Relaxed structures from a DFT study of a free-standing (101) film of 8 cation layers cut from tetragonal (P42/nmc) HfO2; indexed on a 3.6 × 3.6 × 5.2 Å cell, with 4 × (O replaced by 2 F) on each face per 45 Å² cell

They can include metastable forms, forms that only their symmetry keeps from distorting, and reference structures, such as a clean host or a free molecule. Many lattices were held, and may come from another functional. Learned potentials proposed many of the starting structures, and made any amorphous part.

A film (16 F, 32 Hf and 56 O atoms), relaxed in r2SCAN+rVV10:
104
Lattice="7.1306 0 0 3.5653 6.2695 0 0 0 39.3" pbc="T T F"
F 5.383 1.601 7.001
F 7.131 3.954 7.538
F 3.018 1.637 8.168
F 9.386 5.643 8.357
F 4.634 6.003 8.443
Hf 5 1.246 8.787
O 4.909 3.347 9.206
Hf 6.946 3.838 9.425
F 7.079 5.921 9.367
O 6.889 1.747 9.525
Hf 1.724 1.248 9.742
O 8.937 3.367 9.673
Hf 3.469 4.628 9.717
F 3.722 1.635 10.586
F 9.136 5.891 10.748
O 4.834 5.797 10.779
O 6.709 3.91 11.579
O 1.668 1.791 11.922
O 3.409 4.123 11.892
O 5.474 1.446 12.428
Hf 5.379 5.27 12.623
Hf 3.615 2.208 12.687
Hf 9.063 5.638 12.825
O 3.521 0.002 12.866
Hf 7.16 2.422 12.901
O 0.219 0.08 13.457
O 5.227 3.549 13.747
O 8.513 3.875 13.764
O 3.102 1.975 14.642
O 8.891 6.211 14.956
O 7.064 2.235 15.052
O 5.566 5.708 15.167
Hf 0.154 0.229 15.627
Hf 8.963 3.332 15.686
Hf 5.521 3.65 15.775
Hf 3.632 0.424 15.909
O 3.548 4.36 15.872
O 7.368 4.475 16.423
O 1.732 1.502 16.728
O 4.893 1.951 16.769
O 6.68 0.043 17.614
O 5.361 4.281 17.937
O 3.536 0.267 18.052
O 9.143 3.731 18.082
Hf 7.306 4.54 18.615
Hf 5.419 1.377 18.658
Hf 1.99 1.674 18.757
O 7.144 2.406 18.878
Hf 3.65 4.742 18.855
O 3.808 2.521 19.392
O 8.89 5.802 19.702
O 4.921 6.249 19.727
O 6.733 4.389 20.6
O 1.835 2.219 20.942
O 3.572 4.57 20.995
O 5.561 1.772 21.061
Hf 3.753 2.601 21.612
Hf 5.424 5.726 21.632
Hf 9.128 5.954 21.732
Hf 7.233 2.769 21.805
O 3.61 0.43 22.005
O 7.34 0.54 22.356
O 8.589 4.207 22.638
O 5.37 3.889 22.654
O 3.334 2.495 23.631
O 7.181 2.59 23.9
O 5.431 0.044 24.002
O 5.478 6.105 24.058
Hf 7.278 0.686 24.641
Hf 8.971 3.835 24.615
Hf 3.641 0.753 24.734
Hf 5.498 3.957 24.682
O 3.616 4.7 25.182
O 7.244 4.806 25.229
O 5.254 2.078 25.524
O 1.873 2 25.598
O 7.24 0.563 26.699
O 3.627 0.541 26.823
O 8.892 4.243 27.037
O 5.439 4.25 27.017
Hf 5.339 1.938 27.51
Hf 1.817 1.849 27.636
Hf 3.547 4.98 27.663
Hf 7.164 4.993 27.744
O 3.574 2.811 27.855
O 7.162 2.683 28.239
O 5.583 0.186 28.588
O 1.847 0.017 28.737
F 5.261 3.121 29.589
O 3.209 4.636 29.683
O 7.393 4.818 29.816
O 1.907 2.376 29.994
F 3.948 1.176 30.058
Hf 7.12 2.848 30.559
Hf 9.076 5.974 30.587
Hf 2.135 0.267 30.738
O 7.255 0.773 30.914
Hf 3.618 3.157 30.98
F 5.12 4.735 31.511
F 5.317 2.218 31.763
F 7.489 6.021 31.943
F 2.633 4.582 32.06
F 2.642 1.775 32.201
F 7.588 3.397 32.299

A film (16 F, 32 Hf and 56 O atoms), relaxed in r2SCAN+rVV10:
104
Lattice="7.1306 0 0 3.5653 6.2695 0 0 0 40.3" pbc="T T F"
F 5.419 1.645 6.997
F 7.161 3.974 7.533
F 3.046 1.707 8.151
F 9.407 5.689 8.342
F 4.647 6.076 8.405
Hf 5.022 1.294 8.782
O 4.927 3.393 9.193
F 7.107 5.973 9.316
Hf 6.959 3.894 9.421
O 6.903 1.8 9.546
Hf 1.745 1.297 9.71
O 8.952 3.415 9.671
Hf 3.487 4.675 9.695
F 3.732 1.66 10.586
O 4.888 5.828 10.725
F 9.152 5.962 10.736
O 6.758 4.012 11.575
O 3.432 4.184 11.836
O 1.685 1.774 11.917
O 5.445 1.51 12.455
Hf 5.378 5.375 12.604
Hf 3.596 2.305 12.692
Hf 9.066 5.676 12.81
Hf 7.166 2.472 12.857
O 3.525 0.052 13.036
O 0.192 0.119 13.43
O 5.228 3.667 13.721
O 8.619 3.856 13.673
O 3.216 2.136 14.669
O 7.086 2.292 14.95
O 8.935 6.025 15.009
O 5.46 5.785 15.227
Hf 7.244 0.36 15.675
Hf 8.942 3.491 15.676
Hf 3.62 0.455 15.803
Hf 5.475 3.657 15.755
O 3.562 4.391 16.194
O 7.256 4.477 16.36
O 5.09 1.83 16.617
O 1.759 1.673 16.656
O 6.985 0.262 17.713
O 3.548 0.29 17.86
O 8.955 3.811 18.107
O 5.38 3.921 18.055
Hf 5.333 1.552 18.642
Hf 1.824 1.6 18.697
Hf 3.584 4.714 18.685
Hf 7.195 4.679 18.686
O 7.117 2.392 19.244
O 3.585 2.452 19.279
O 5.283 6.005 19.567
O 8.914 5.968 19.555
O 7.213 4.513 20.732
O 3.552 4.565 20.733
O 5.302 1.803 21.011
O 1.777 1.864 21.061
Hf 7.06 2.651 21.594
Hf 8.874 5.809 21.605
Hf 5.259 5.857 21.615
Hf 3.558 2.712 21.656
O 3.516 0.326 22.247
O 7.065 0.452 22.189
O 5.355 3.971 22.425
O 9.079 4.006 22.598
O 7.145 2.597 23.635
O 3.837 2.414 23.672
O 5.199 6.049 23.932
O 8.904 6.137 24.123
Hf 3.418 0.6 24.542
Hf 5.279 3.804 24.486
Hf 7.087 0.781 24.622
Hf 8.782 3.91 24.63
O 6.996 4.75 25.076
O 1.819 1.971 25.338
O 3.534 4.484 25.296
O 5.705 2.138 25.637
O 0.297 0.397 26.616
O 3.678 0.602 26.574
O 8.705 4.142 26.867
O 5.377 4.21 27.285
Hf 1.735 1.791 27.437
Hf 3.4 4.854 27.489
Hf 5.303 1.963 27.609
Hf 7.089 5.165 27.695
O 3.453 2.754 27.846
O 7.219 2.479 28.384
O 5.475 0.08 28.458
O 2.152 0.259 28.725
F 3.317 4.571 29.563
O 7.587 4.702 29.568
F 5.171 2.601 29.714
O 7.083 0.848 30.629
Hf 7.16 2.966 30.587
Hf 8.983 5.858 30.602
O 2.001 2.465 30.758
Hf 1.945 0.371 30.878
F 5.364 4.561 30.977
O 3.978 0.87 31.105
Hf 3.883 2.97 31.518
F 7.822 4.461 31.891
F 3.064 4.844 31.957
F 5.86 2.56 32.147
F 1.746 0.285 32.766
F 3.488 2.617 33.303
